{"formula": "cubic ordered Mg0.75Cd0.25Te", "sg": "P-43m, #215", "case": "Ag_{Cd}, ordered alloy", "xc": "hybrid DFT (HSE06)", "luminescence band width at 300 K for capture of an electron by the defect with charge 0 [eV]": 0.27}
{"formula": "HfZrO4", "sg": "P-1", "case": "interstitial Cr, an ordered alloy", "xc": "DD-RSH-CAM", "remark": "a lower state may be missing; this method missed its lab check on levels", "luminescence band width at 300 K for capture of an electron by the defect with charge +3 [eV]": 0.83}